Simulation summary

When a boron–vacancy defect pair (B(Al)–Vac(Al)) in 2H-aluminum nitride (charge -1, spin 1, about C1 symmetry, nucleus: Al with 4 N at 1.87 to 1.93 Å, 3.02 Å from the atom with the most spin) is calculated with PBEsol on HSE06 geometries (remark: the isotropic part lacks core polarization), the isotropic hyperfine parameter a for ²⁷Al is -10.3 MHz and the ²⁷Al anisotropic hyperfine constant b (A∥ = a + 2b) is 0.40 MHz.